With HSEsol, we obtain for a neutral As vacancy in Tl3Al3P3SbAs2 (P31m) (36-atom cell) a total magnetization of the cell of 1 μ_B and a largest on-site spin moment of 0.053 μ_B.